Calculated properties

[DFT-r2SCAN] amorphous In-Ga-Zn oxide (In:Ga:Zn = 3:1:2), O atom (bonded to 1 Ga and 3 Zn; 2.97 Å from the defect) at an O vacancy (charge 0; the missing O was bonded to 1 In, 1 Ga and 2 Zn; nearest metals In at 1.4 Å, Zn at 1.8 Å, Zn at 2.6 Å, Ga at 3.0 Å and Ga at 3.6 Å) (remark: such values missed their lab check; a learned potential made the glass): ¹⁷O quadrupolar coupling constant C_Q = -4.31 MHz, quadrupole asymmetry parameter η = 0.67
[DFT-PBEsol] rock-salt MgO supercell with 4 of its 16 Mg atoms replaced by Ca, space group P1, single quasi-random configuration, relaxed stress-free cell, referred to pseudocubic axes a ≤ b ≤ c (remark: the same calculation in PBEsol on the r2SCAN+rVV10 structure missed its lab check): a-axis high-frequency permittivity ε_∞ = 3.45, ε^∞_bb = 3.45, clamped-ion dielectric constant in the c direction = 3.48
[r2SCAN-D4//ωB97X-D3(BJ)] gaseous WSCl2⁻, doublet, anion of: dichlorosulfidotungsten (remark: a ground state's spin is unsure): quartet–doublet electronic energy gap (E_Q − E_D) = -0.06 eV
[r2SCAN ΔSCF] amorphous InGaZnO4 quenched at 270 K/ps, Zn atom (neighbours O at 1.96, 2.00 and 2.06 Å; H at 1.59 Å; nearest metal In at 3.05 Å; 1.59 Å from the defect) at an O vacancy holding two H (charge 0; as two H on metals; the missing O was bonded to 2 In and 2 Zn; nearest metals Zn at 1.8 Å, Zn at 2.0 Å, In at 2.2 Å, Ga at 3.4 Å and Ga at 3.5 Å) (remark: not checked against measurements; a learned potential made the glass; includes a lasting rearrangement of the glass): E_B(Zn 2p) − ⟨E_B(Zn 2p, defect-free film)⟩ = 0.09 eV